Calculated properties

adsorbed Al monomer on Si(100)-(2×1) with one H at each end of every surface dimer, including any reaction with the surface by r2SCAN+rVV10 (remark: this method missed its lab check; it reacts with the surface, and a lower structure may well be missing) => energy required to remove the adatom from the surface to vacuum as a free atom 1.24 eV